Simulation summary

With TASK, we obtain for LiMgAgTe$_2$ (I$\bar{4}$m2) (remark: doubtful) a directional harmonic mean hole mass ⟨1/m$_h$*⟩⁻¹ of 0.540 m_e.
With TPSS, we obtain for MgCd2SSe2 (P3m1) a directional harmonic mean hole mass ⟨1/m$_h$*⟩⁻¹ of 0.544 m_e.
Calculations on Cs2Li2SeTe (P4mm) with DFT-PBEsol yield a directional harmonic mean hole mass ⟨1/m$_h$*⟩⁻¹ of 0.801 m_e, a shear modulus (VRH average) of 11.20 GPa, an aggregate Young's modulus Y (VRH) of 28.05 GPa, an elastic constant C$_{11}$ of 36.64 GPa and an elastic constant C$_{12}$ of 8.49 GPa.
Calculations on Ba$_2$SrTiSn$_2$O$_9$ (P$\bar{3}$m1) with r²SCAN-L yield a directional harmonic mean hole mass ⟨1/m$_h$*⟩⁻¹ of 1.155 m_e.